DFT-r2SCAN predicts that a Ni dopant on a Cr site (site 1 of 2) in MoCrC2 (P-3m1) (1 in 8) has a lattice constant a of 5.684 Å, a lattice constant c of 5.432 Å, a mean distance from the doped site to its 6 nearest neighbours of 2.144 Å and a change in volume per atom of 0.202 %. DFT-r2SCAN gives MgTiPtPd (F-43m) a lattice constant a of 6.292 Å. DFT-r2SCAN predicts that a Sb dopant on a Sn site (site 2 of 3) in LuMn6Sn6 (P6/mmm) (1 in 18) has a lattice constant a of 5.645 Å, a lattice constant c of 9.124 Å, a mean distance from the doped site to its 6 nearest neighbours of 2.819 Å and a change in volume per atom of -0.222 %. DFT-r2SCAN gives a Hf dopant on a Ti site in TiCoCuAl (F-43m) (1 in 8) a lattice constant a of 5.905 Å, a mean distance from the doped site to its 8 nearest neighbours of 2.620 Å and a change in volume per atom of 1.320 %.